Calculated properties

Compound	Space group	Functional	Result
cubic Sc$_2$RuAu	Fm$\bar{3}$m, No. 225	r2SCAN meta-GGA	mean Bader atomic volume of scandium 10.4 Å3; mean Bader atomic volume of ruthenium 24.4 Å3; mean Bader atomic volume of gold 25.5 Å3
monoclinic CsRbVS$_3$	C2/m, No. 12	r2SCAN+rVV10	electron effective mass at 13° from [101] 1.9 m_0; electron effective mass at 9° from [10$\bar{1}$] 4.5 m_0; electron effective mass m$_e$* along the b direction 9.7 m_0